Task: estimate the LDA result for cubic magnesium silicide (remark: of the electrons alone, at long wavelengths).
Answer: real part of the refractive index 3.94 and refractive index anisotropy (Δn) 0.000
In the lab, it shows a refractive index of 4 (at 550 nm, approximate value).

Task: estimate the BLYP result for Si (silicon) (remark: of the electrons alone, at long wavelengths).
Answer: real part of the refractive index 3.55 and refractive index anisotropy (Δn) 0.000
Experiment gives Si (Fd-3m) a refractive index of 3.44 (infrared).

Q: What does HSEsol give for KVO3 (potassium metavanadate) (#57) (remark: of the electrons alone, at long wavelengths)?
A: The real part of the refractive index is 1.73 and the refractive index anisotropy (Δn) is 0.0803.
In the lab, it shows a refractive index of 1.72 (at 589 nm, least principal value) and a size of the birefringence of 0.142.

Task: estimate the BLYP result for diopside (calcium magnesium metasilicate) (remark: of the electrons alone, at long wavelengths).
Answer: real part of the refractive index 1.71 and refractive index anisotropy (Δn) 0.0406
When it is measured, the refractive index is 1.67 (diopside, at 589 nm, single listed index) and the size of the birefringence is 0.029 (diopside, single crystal, natural gem material).